## PtTa7 (I4/mmm, No. 139)
PBEsol results
formation energy per atom: -0.20 eV/atom

## Ga3Ti (Pm-3m, No. 221)
r2SCAN results
compression modulus: 105 GPa

## MnNiSe2O8 (P-3m1)
HSE06 results
remark: not the ground state
net spin moment: 0.58 Bohr magnetons per atom

## PbSnCdSe3 (P21/m)
PBEsol results
volume: 28.1 Å^3/atom

## C18H14O2Se2 (P-1), +3% biaxial strain in the (001) plane
r2SCAN50 results
calculated bandgap: 3.81 eV

## SnInCuTe4 (I-4, No. 82)
MACE-MPA-0 (machine-learned potential) results
volume: 33.9 Å^3/atom

## HfSn3O8 (P2), at 3 GPa
r2SCAN results
longest Sn–neighbour distance in the first coordination sphere: 2.112 angstrom
ΔV/V_0: -1.456 %

## CoAlNb (P6_3/mmc, No. 194), on the lattice of NbRuCo
HSE12 results
remark: doubtful: the cells may be in different spin or electronic states, so their differences needn't come from the stated change
net spin moment: 0.53 Bohr magnetons per atom

## Mn6Bi2P (P-62m), spins ferromagnetic
PBEsol results
volume: 15.1 Å^3/atom

## Ru3MnLa2As4 (P-4m2, No. 115), on the lattice of La2MnCo3As4
SOGGA results
net spin moment: 0.26 Bohr magnetons per atom

## Nb2Ta2Ti2C3 (C2/m, No. 12), +0.75% uniaxial strain along [100]
SevenNet-0 (machine-learned potential) results
energy relative to the unstrained structure: 0.361 meV per atom
uniaxial stress (tension positive): 1.104 GPa

## GaTlSSe (P3m1, No. 156), +2.25% uniaxial strain along [1-100]
B1WC results
remark: doubtful: the step to a band edge, which was taken from another method's bands, may not hold here
calculated bandgap: 0.79 eV

## SrMnHgGa2 (P4/mmm)
r2SCAN results
power reflection coefficient at 589 nm: 48.15 %
n at 589 nm: 2.974
589 nm extinction coefficient: 2.674
n at 193 nm: 0.925
193 nm extinction coefficient: 1.815

## Co3NiCu2 (Amm2)
r2SCAN results
net spin moment: 1.05 Bohr magnetons per atom

## AgCo7 (P-6m2, No. 187), +2.4% uniaxial strain along [11-20], other dimensions held
PBEsol results
net spin moment: 1.44 Bohr magnetons per atom

## TaNb5 (P-62m, No. 189)
PET-OMAD-S (machine-learned potential) results
remark: without LO-TO splitting
highest phonon wavenumber at q = 0 (without LO–TO splitting): 203 cm⁻¹